{"compound": "ferroelectric lithium metaniobate", "system": "point defect Fe_Nb", "method": "r2SCAN", "remark": "this charge state isn't settled", "Q_Bader(Fe), q = +6 [e]": 1.92, "Q_Bader(Fe), q = -4 [e]": 1.60, "Q_Bader(Fe), q = -5 [e]": 1.59}
{"compound": "FeCl2(10-14)", "system": "top Fe atom (originally bonded to 5 Cl) carrying 2 CO, 1.50 nm² cell", "method": "r2SCAN+rVV10", "atomic charge of Fe from Bader analysis [e]": 1.11, "total Bader charge of the ligands [e]": -0.12, "outward movement of the Fe atom [angstrom]": 0.78, "length of the shortest bond between Fe and a surface atom [angstrom]": 2.30, "CN of Fe to the surface (remaining bonds, excluding ligands)": 4}